Simulation summary

GGA-PBEsol run on Sc2As (P4/nmm, No. 129) finished: lowest optical phonon at the zone centre (negative if imaginary) = 120.7 cm⁻¹
GGA-PBEsol run on Ca2MgF6 (I4/mmm) finished: lowest optical phonon at the zone centre (negative if imaginary) = -65.32 cm⁻¹, mean electronic relative permittivity = 2.341, long-wavelength refractive index (mean over directions) = 1.530, birefringence (extraordinary less ordinary index) = -0.026
HSE06 run on MnCu2SiSe4 (I-42m, No. 121) finished: lowest optical phonon at the zone centre (negative if imaginary) = 57.27 cm⁻¹
r²SCAN run on MgCaSe2 (P4/mmm, No. 123) finished: lowest optical phonon at the zone centre (negative if imaginary) = 81.28 cm⁻¹
PET-OMAD-S (machine-learned potential) run on c-BN, +3.6% strain along the [001] axis, no transverse cell relaxation finished: lowest optical phonon at the zone centre (negative if imaginary) = 973.6 cm⁻¹
r²SCAN run on Tl3ClBr2 (P-3m1, No. 164) finished: lowest optical phonon at the zone centre (negative if imaginary) = 29.38 cm⁻¹
SevenNet-l3i5 (machine-learned potential) run on Hf2MnRh (P4/mmm), +1.6% uniaxial strain along [110] finished: lowest optical phonon at the zone centre (negative if imaginary) = 24.83 cm⁻¹
Stillinger-Weber (force field) run on ZnHg3CdTe5 (Imm2, No. 44), under 2 GPa finished: lowest optical phonon at the zone centre (negative if imaginary) = 30.57 cm⁻¹
HSE06 run on W2SiP (P4mm) finished: lowest optical phonon at the zone centre (negative if imaginary) = 162.3 cm⁻¹
GGA-PBEsol run on AgPtZr4 (P4/mmm, No. 123) finished: lowest optical phonon at the zone centre (negative if imaginary) = 73.61 cm⁻¹
GGA-PBEsol run on GaAlS2Se (Cm), +1% biaxial strain in the (100) plane finished: lowest optical phonon at the zone centre (negative if imaginary) = 83.97 cm⁻¹, mean electronic relative permittivity = 6.049, long-wavelength refractive index (mean over directions) = 2.459
LDA run on L12 Al3Ti finished: lowest optical phonon at the zone centre (negative if imaginary) = 266.9 cm⁻¹
GGA-PBEsol run on NbZr2HfN4 (P3m1, No. 156) finished: lowest optical phonon at the zone centre (negative if imaginary) = 102.6 cm⁻¹, resistivity from phonons at 300 K (in the basal plane) = 78.44 μΩ cm, resistivity from phonons at 300 K (along c) = 13.96 μΩ cm, electron-phonon coupling constant λ = 0.492, electrons' mean free path at 300 K = 4.998 nm
HSE06+D3(BJ) run on MoVS2Se2 (P3m1) finished: lowest optical phonon at the zone centre (negative if imaginary) = 38.15 cm⁻¹
GGA-PBEsol run on Y2CuS3 (P-3m1, No. 164) finished: lowest optical phonon at the zone centre (negative if imaginary) = -74.03 cm⁻¹
HSE06 run on Sr6S5Te (C2/m) finished: lowest optical phonon at the zone centre (negative if imaginary) = 78.84 cm⁻¹
Stillinger-Weber (force field) run on HgZnSe2 (P3m1, No. 156) finished: lowest optical phonon at the zone centre (negative if imaginary) = 34.89 cm⁻¹
rVV10 run on AgBO2 (C2/c, No. 15) finished: lowest optical phonon at the zone centre (negative if imaginary) = 92.73 cm⁻¹
HSEsol run on L12-ordered Pt3Cr finished: lowest optical phonon at the zone centre (negative if imaginary) = 128.4 cm⁻¹
PBEsol+D3 run on AuCs2H5 (I4mm, No. 107) finished: lowest optical phonon at the zone centre (negative if imaginary) = 50.36 cm⁻¹
SevenNet-0 (machine-learned potential) run on AlNbZrC (P6_3mc, No. 186) finished: lowest optical phonon at the zone centre (negative if imaginary) = 50.21 cm⁻¹
r²SCAN run on HgPbSe2 (Cm), at 4 GPa finished: lowest optical phonon at the zone centre (negative if imaginary) = 21.81 cm⁻¹
r²SCAN run on GaCuI4 (I-4, No. 82), under 2 GPa finished: lowest optical phonon at the zone centre (negative if imaginary) = 50.44 cm⁻¹
PET-OMAD-S+D3(BJ) (machine-learned potential) run on Cu4K4SeS3 (Imm2, No. 44), +2.4% biaxial (010) strain at constant perpendicular cell length finished: lowest optical phonon at the zone centre (negative if imaginary) = 64.06 cm⁻¹